Calculations on Li₂TaNbO₆ (space group C2) with r²SCAN (remark: doubtful: it includes the strain energy of another functional's geometry) yield a heat of formation of -2.85 eV atom⁻¹.

Calculations on antiperovskite Sr3PbO (space group Pm-3m) with r²SCAN yield a heat of formation of -1.66 eV atom⁻¹.

With GGA-PBEsol, we obtain for Mg₂BiSbN₄ (space group I4̄m2) a heat of formation of -0.01 eV atom⁻¹.

Calculations on WMoN₂ (space group P6₃/mmc) with PET-OMat-S (machine-learned potential) yield a heat of formation of -0.44 eV atom⁻¹.

With PW91, we obtain for WRuO₄ (space group Cmmm) a heat of formation of -1.62 eV atom⁻¹.

With SevenNet-0+D3(BJ) (machine-learned potential), we obtain for CdPO₃ (space group R3) a heat of formation of -1.49 eV atom⁻¹.

Calculations on a two-dimensional structure of InSb₃Se₄Te₂ with GGA-PBE (remark: doubtful: it includes the strain energy of another functional's geometry) yield a heat of formation of -0.22 eV atom⁻¹.

Calculations on MnFeNi (space group Pmmm) with MACE-MPA-0 (machine-learned potential) yield a heat of formation of 0.01 eV atom⁻¹.

Calculations on Ge5C3 (space group P-43m) with GGA-PBE yield a heat of formation of 0.60 eV atom⁻¹.

With MACE-MPA-0 (machine-learned potential), we obtain for Mg₃ZnGe₄O₁₂ (space group C2) a heat of formation of -2.16 eV atom⁻¹.

Calculations on ScBi₂FeO₆ (space group R3) with r2SCAN+rVV10 (remark: not the ground state) yield a heat of formation of -2.06 eV atom⁻¹.

With optB88-vdW, we obtain for CrTiHfN₃ (space group Imm2) (remark: doubtful: it includes the strain energy of another functional's geometry) a heat of formation of -1.70 eV atom⁻¹.

Calculations on MgSc₇ (space group P6̄m2) with DFT-LDA yield a heat of formation of 0.03 eV atom⁻¹.

With GGA-PBEsol, we obtain for Hf₃ZrMo₂N₆ (space group R3) a heat of formation of -1.17 eV atom⁻¹.

With PET-MAD-S 1.6 (machine-learned potential), we obtain for Cd₂Hg₃ZnSe₆ (space group Cm) a heat of formation of -0.52 eV atom⁻¹.

With PET-OMat-S (machine-learned potential), we obtain for NiCu₂Au (space group P2/m) a heat of formation of 0.04 eV atom⁻¹.

With GGA-PBEsol, we obtain for In₂Al₈P₅Sb₅ (space group Cm) a heat of formation of -0.25 eV atom⁻¹.

Calculations on Mg₂SnZn₉O₁₂ (space group P31m) with MACE-MPA-0 (machine-learned potential) yield a heat of formation of -1.70 eV atom⁻¹.

Calculations on Hf₂Zr₂TaNbN₆ (space group C2) with revPBE (remark: doubtful: it includes the strain energy of another functional's geometry) yield a heat of formation of -1.50 eV atom⁻¹.

With GGA-PBE, we obtain for W₃Ge₂Si₄ (space group C2/m) (remark: doubtful: it includes the strain energy of another functional's geometry) a heat of formation of -0.11 eV atom⁻¹.

With GGA-PBE, we obtain for Cs2PbSnCl6 (space group P4/mmm) a heat of formation of -1.53 eV atom⁻¹.

With GGA-PBE, we obtain for a two-dimensional structure of SnGeS₂Se₂ a heat of formation of -0.25 eV atom⁻¹.

Calculations on SrAl₂Si₂ (space group P3̄m1) with GGA-PBEsol yield a heat of formation of -0.30 eV atom⁻¹.

With GGA-PBEsol, we obtain for a two-dimensional structure of In₆Ga₂Se₆TeS a heat of formation of -0.46 eV atom⁻¹.